Ba2Au3CuAs4 (C222), Ag substituting for Au (5-fold site), 1 in 9 by vdW-DF-cx → near-Fermi-level density of states (DOS, window half-width ≈ 0.4 eV) 0.365 states/eV per atom
La5Si3O (#193), F_O center, 1 in 4 by vdW-DF-cx → near-Fermi-level density of states (DOS, window half-width ≈ 0.4 eV) 0.701 states/eV per atom
L12 FePt3, Pb_Pt center, 1 in 24 by PBEsol (remark: not the ground state) → near-Fermi-level density of states (DOS, window half-width ≈ 0.4 eV) 1.071 states/eV per atom, spin polarisation in the vicinity of the Fermi level -45.73 %, total magnetic moment per cell 33.47 μ_B, maximum site-projected spin moment 3.262 μ_B
LaFe2Si (#160), neutral Va_Si center, 32-atom cell by MGGAC → near-Fermi-level density of states (DOS, window half-width ≈ 0.4 eV) 0.712 states/eV per atom, spin polarisation in the vicinity of the Fermi level -28.92 %, maximum site-projected spin moment 2.620 μ_B
Hf3TiSe4Te4 (#156), Ta_Hf center (next to 3 Se and 3 Te), 1 in 9 by rev-vdW-DF2 → near-Fermi-level density of states (DOS, window half-width ≈ 0.4 eV) 0.390 states/eV per atom
AlB2-type TaB2 (P6/mmm), Al substituting for Ta, 5.56% Al by PBEsol → near-Fermi-level density of states (DOS, window half-width ≈ 0.4 eV) 0.313 states/eV per atom
WCr (Pm-3m) by WC → near-Fermi-level density of states (DOS, window half-width ≈ 0.4 eV) 0.567 states/eV per atom
Ti4CrCN4 (#166), neutral Ti_Cr center, 40-atom cell by PBEsol → near-Fermi-level density of states (DOS, window half-width ≈ 0.4 eV) 0.405 states/eV per atom, spin polarisation in the vicinity of the Fermi level -0.23 %, total magnetic moment per cell 4.582 μ_B, maximum site-projected spin moment 1.698 μ_B
SrY4Se5 (#166), Lu_Y center (site 2 of 2), 25% Lu by rMS-RPBEl → near-Fermi-level density of states (DOS, window half-width ≈ 0.4 eV) 0.399 states/eV per atom
FeCo2Ga (Fm-3m), Au substituting for Co, 1 in 16 by r²SCAN+rVV10 → near-Fermi-level density of states (DOS, window half-width ≈ 0.4 eV) 0.327 states/eV per atom, spin polarisation in the vicinity of the Fermi level 4.01 %, total magnetic moment per cell 42.26 μ_B, maximum site-projected spin moment 3.014 μ_B
Ta2Nb2Se3S3 (Pm) by HSE06 → near-Fermi-level density of states (DOS, window half-width ≈ 0.4 eV) 0.310 states/eV per atom, Nb4Se3S3–Ta4Se3S3 mixing energy (Pm endmembers as reference) -5.986 meV/atom
V4Mo3Co (#123) by r2SCAN → near-Fermi-level density of states (DOS, window half-width ≈ 0.4 eV) 0.800 states/eV per atom, spin polarisation in the vicinity of the Fermi level 20.63 %, maximum site-projected spin moment 1.518 μ_B
TiNi7 (Fm-3m) by HISS (remark: doubtful: the cells may be in different spin or electronic states, so their differences needn't come from the stated change) → near-Fermi-level density of states (DOS, window half-width ≈ 0.4 eV) 0.271 states/eV per atom, spin polarisation in the vicinity of the Fermi level 8.95 %
La6In2Al (#157), neutral Va_In center, 27-atom cell by AM05 → near-Fermi-level density of states (DOS, window half-width ≈ 0.4 eV) 1.270 states/eV per atom
TiFe4In (#216) by BEEF-vdW (remark: doubtful) → near-Fermi-level density of states (DOS, window half-width ≈ 0.4 eV) 0.781 states/eV per atom, spin polarisation in the vicinity of the Fermi level -10.91 %, maximum site-projected spin moment 2.007 μ_B
MoCu3Te4 (#215), I_Te center, 1 in 16 by SG4 → near-Fermi-level density of states (DOS, window half-width ≈ 0.4 eV) 0.669 states/eV per atom
TiRhCo2 (#123), Au_Rh center, 1 in 8 by r2SCAN → near-Fermi-level density of states (DOS, window half-width ≈ 0.4 eV) 1.068 states/eV per atom
ScPt5P (#123), neutral Va_Sc center, 28-atom cell by r2SCAN → near-Fermi-level density of states (DOS, window half-width ≈ 0.4 eV) 0.354 states/eV per atom
HfZr5NbN7 (#160), neutral Va_Zr center (site 5 of 5), 42-atom cell by HSE06 → near-Fermi-level density of states (DOS, window half-width ≈ 0.4 eV) 0.275 states/eV per atom
Ti4MoC5 (#166), Zr_Ti center (site 1 of 2), 8.33% Zr by PBEsol → near-Fermi-level density of states (DOS, window half-width ≈ 0.4 eV) 0.275 states/eV per atom
PtSeTe (#12), In_Pt center (next to 6 Se), 25% In by rev-vdW-DF2 → near-Fermi-level density of states (DOS, window half-width ≈ 0.4 eV) 0.349 states/eV per atom
WGe2 (I4/mmm), Pb substituting for W, 20% Pb by r2SCAN → near-Fermi-level density of states (DOS, window half-width ≈ 0.4 eV) 0.354 states/eV per atom
Ba8Au2AgP (#10), neutral Va_Au center, 24-atom cell by PBEsol → near-Fermi-level density of states (DOS, window half-width ≈ 0.4 eV) 1.009 states/eV per atom
AuInBi (#12) by BLYP → near-Fermi-level density of states (DOS, window half-width ≈ 0.4 eV) 0.383 states/eV per atom
CaYPd8B2 (P-31m) by r²SCAN+rVV10 → near-Fermi-level density of states (DOS, window half-width ≈ 0.4 eV) 0.279 states/eV per atom
BaCaGa2Si2 (#194), neutral Va_Si center, 36-atom cell by r²SCAN+SOC → near-Fermi-level density of states (DOS, window half-width ≈ 0.4 eV) 0.400 states/eV per atom
HfCoPtIn (#160), Hg_In center, 1 in 8 by optPBE-vdW → near-Fermi-level density of states (DOS, window half-width ≈ 0.4 eV) 0.564 states/eV per atom, total magnetic moment per cell 0.051 μ_B, maximum site-projected spin moment 1.172 μ_B
CoPt4Ni3 (#12) by HSEsol → near-Fermi-level density of states (DOS, window half-width ≈ 0.4 eV) 0.302 states/eV per atom, spin polarisation in the vicinity of the Fermi level -7.94 %, maximum site-projected spin moment 2.220 μ_B
TaMoS2Se2, P_S center (next to 2 Mo and 1 Ta) in a sheet, 1 in 12 by PBEsol → near-Fermi-level density of states (DOS, window half-width ≈ 0.4 eV) 0.436 states/eV per atom
Ta2Nb4Si5 (#15), neutral Nb_Ta center, 44-atom cell by r²SCAN+SOC → near-Fermi-level density of states (DOS, window half-width ≈ 0.4 eV) 0.472 states/eV per atom
Mn3Co4Si (#139) by r2SCAN → near-Fermi-level density of states (DOS, window half-width ≈ 0.4 eV) 0.559 states/eV per atom, spin polarisation in the vicinity of the Fermi level 67.66 %, maximum site-projected spin moment 3.186 μ_B
anti-CdI2-type Ti2O, S_O center, 1 in 9 by PBEsol → near-Fermi-level density of states (DOS, window half-width ≈ 0.4 eV) 0.483 states/eV per atom